Simulation summary

native cobalt oxide, modelled as wurtzite CoO(0001) with 5.7 bridging OH/nm², reaction C6H6N* + H2O → aniline + OH* at a full inhibitor layer of aniline (bound by aniline + OH* → C6H6N* + H2O; 3.6 per nm²), surface cell area 1.40 nm² by r²SCAN+rVV10 → length of the new O-Co bond in the product 2.03 Å
CoCl2(10-14) surface, ligand transfer Cl* + HCOOH → HCOO* + HCl, which hands HCOO to a top Co atom (originally bonded to 5 Cl), 1.49 nm² supercell by r²SCAN+rVV10 → length of the new O-Co bond in the product 1.92 Å